{"formula": "(H₃O)AlF₄", "sg": "C2/m", "xc": "DD-r2SCANH", "calculated band gap [eV]": 13.75}
{"formula": "PrRu₂In₂B", "sg": "P4/mmm", "xc": "GGA-PBE", "formation energy [eV per atom]": -0.32}